Simulation summary

Within r2SCAN, the (10-13) surface of Pd3Au8In (P3m1) is found to have a surface energy γ of 1.06 J/m².